crystal & space group & system & functional & remark & result & observed \\
\hline
rhombohedral Sn₆AgPt & No. 148 & - & r²SCAN & - & density of states within about 0.2 eV of the Fermi level 0.425 states/eV per atom & - \\
monoclinic Au₄Pd₃Ti₂ & No. 12 & - & HISS+SOC & - & density of states within about 0.2 eV of the Fermi level 0.285 states/eV per atom & - \\
Ti4AlSiC2 & P-6m2 & - & r²SCAN & - & density of states within about 0.2 eV of the Fermi level 0.374 states/eV per atom & - \\
tetragonal GaCoGe & No. 129 & -1.2% (001) biaxial strain & rMS-RPBEl & - & density of states within about 0.2 eV of the Fermi level 0.332 states/eV per atom; spin polarisation near the Fermi level 31.57 %; largest spin moment on one atom 0.565 μB & - \\
L10 IrTi & - & [110] axis strained by +1.6%, remaining dimensions unchanged & r2SCAN+rVV10 & - & density of states within about 0.2 eV of the Fermi level 0.886 states/eV per atom; mean Fermi velocity 4.377 10⁵ m/s; energy relative to the unstrained cell 3.864 meV/atom; uniaxial stress, positive in tension 5.221 GPa & - \\
trigonal SnHf₂S₄Te₂ & No. 156 & -1.6% (0001) biaxial strain & HSE06+D3(BJ) & - & density of states within about 0.2 eV of the Fermi level 0.143 states/eV per atom & - \\
cubic PdPtSi₂ & No. 225 & - & HSE12 & - & density of states within about 0.2 eV of the Fermi level 0.226 states/eV per atom; mean Fermi velocity 12.26 10⁵ m/s & - \\
monoclinic VMnSe₃ & No. 11 & +2.25% (001) biaxial strain & r²SCAN & - & density of states within about 0.2 eV of the Fermi level 0.360 states/eV per atom; largest spin moment on one atom 3.849 μB & - \\
tetragonal PtFe₃ & No. 123 & - & r²SCAN & - & density of states within about 0.2 eV of the Fermi level 0.750 states/eV per atom; mean Fermi velocity 3.162 10⁵ m/s; spin polarisation near the Fermi level -65.51 %; largest spin moment on one atom 3.078 μB & PtFe3 (ordered fcc, Pm-3m): ordered moment 2.7 μB (for Fe) \\
orthorhombic Ir₂FeV & No. 47 & - & TM & - & density of states within about 0.2 eV of the Fermi level 0.950 states/eV per atom; mean Fermi velocity 3.559 10⁵ m/s; spin polarisation near the Fermi level -13.93 %; largest spin moment on one atom 2.597 μB & - \\
monoclinic AuAgLa₄Ge₄ & No. 8 & - & AM05 & - & density of states within about 0.2 eV of the Fermi level 0.690 states/eV per atom & - \\
tetragonal GaZnMg₄ & No. 123 & - & SCAN+rVV10 & - & density of states within about 0.2 eV of the Fermi level 0.360 states/eV per atom & - \\
monoclinic Nb₄Sc & No. 12 & - & GGA-PBEsol & - & density of states within about 0.2 eV of the Fermi level 1.288 states/eV per atom & - \\
monoclinic CuPt & No. 5 & -2.4% (100) biaxial strain & r²SCAN & doubtful: the average over energy may be far from the value at the Fermi level itself, and can even change the other way & density of states within about 0.2 eV of the Fermi level 0.601 states/eV per atom & - \\
orthorhombic GaCu₂Ni₃ & No. 65 & - & GGA-PBEsol & - & density of states within about 0.2 eV of the Fermi level 0.562 states/eV per atom & - \\
tetragonal CuYSi & No. 129 & under 3 GPa pressure & r²SCAN & - & density of states within about 0.2 eV of the Fermi level 0.329 states/eV per atom & - \\
trigonal In₄NSb₃ & No. 156 & - & HSE & - & density of states within about 0.2 eV of the Fermi level 0.122 states/eV per atom & - \\
cubic Cu₃SbS₄ & No. 215 & with the lattice vectors of Cu₃AsS₄ & TM & - & density of states within about 0.2 eV of the Fermi level 0.182 states/eV per atom & - \\
FeCo2Sn & P4/mmm & - & LDA (VWN) & - & density of states within about 0.2 eV of the Fermi level 1.056 states/eV per atom; mean Fermi velocity 2.191 10⁵ m/s; spin polarisation near the Fermi level -63.35 %; largest spin moment on one atom 2.731 μB & - \\
trigonal Ni₂PtRu₆ & No. 164 & under 3 GPa pressure & HSE & - & density of states within about 0.2 eV of the Fermi level 0.848 states/eV per atom & - \\
orthorhombic AlCu₃Ti & No. 63 & - & LAK & - & density of states within about 0.2 eV of the Fermi level 0.408 states/eV per atom & - \\
tetragonal CuRh₂Zr & No. 139 & - & MS2 & - & density of states within about 0.2 eV of the Fermi level 0.838 states/eV per atom; mean Fermi velocity 3.199 10⁵ m/s & - \\
orthorhombic Al₃PtTi₂ & No. 65 & - & TM & - & density of states within about 0.2 eV of the Fermi level 0.672 states/eV per atom & - \\
TiV3In2B2 & P3m1 & on the lattice of TiV3In2C2 & MVS & - & density of states within about 0.2 eV of the Fermi level 0.461 states/eV per atom & - \\